DFT results

According to B3LYP-D4/C-PCM, the Si(CH₃)(OH)₂-OSiH₃ cluster (model of a low-k organosilicate) at the second transition state of its aqueous Si-O bond cleavage by HF (2 further explicit waters, etchant at 1 mol/L, associative path; at this point: 2 H transfers) has a Si–O distance to the leaving group of 1.805 Å and an imaginary frequency (absolute value) of 606 cm⁻¹.
At the B3LYP-D4/C-PCM level, the third transition state in the aqueous cleavage of the Si-O bond of Si(OH)3-OC2H5 (a cluster model of deposited SiO2) by water (helped by H3PO4) (3 further explicit waters, etchant at 1 mol/L, associative path; at this point: Si-O breaks) shows a Si–O distance to the leaving group of 2.248 Å and an imaginary frequency (absolute value) of 124 cm⁻¹.
At the B3LYP-D4/C-PCM level, the first transition state in the aqueous cleavage of the Si-O bond of Si(OH)2F-OSi(OH)3 (a cluster model of SiO2) by acid hydrolysis with H3O⁺ (6 further explicit waters, etchant at 1 mol/L, associative path; at this point: Si-O forms and H transfer) shows a Si–O distance to the leaving group of 1.646 Å, an imaginary frequency (absolute value) of 606 cm⁻¹, a forming Si–O bond distance of 1.941 Å and an angle θ between the incipient bond and the bond to the leaving group (LG) of 84 °.
At the B3LYP-D4/C-PCM level, the second transition state in the aqueous cleavage of the Si-O bond of Si(OH)2F-OH by H2PO4⁻ (3 further explicit waters, etchant at 1 mol/L, associative path; at this point: Si-O breaks and H transfer) shows a Si–O distance to the leaving group of 1.855 Å and an imaginary frequency (absolute value) of 809 cm⁻¹.